When a N-on-Ga antisite (N(Ga)) in wurtzite gallium nitride (P6₃mc, hexagonal) (charge -1, spin 1/2, about Cs symmetry, nucleus: Ga with 4 N at 1.93 to 2.14 Å, 3.08 Å from the atom with the most spin, mean of 2 alike) is calculated with HSE06 (remark: the isotropic part lacks core polarization), the ⁶⁹Ga isotropic hyperfine coupling is 13.0 MHz and the anisotropic part (A∥ − a_iso)/2 of the ⁶⁹Ga hyperfine interaction is 1.58 MHz.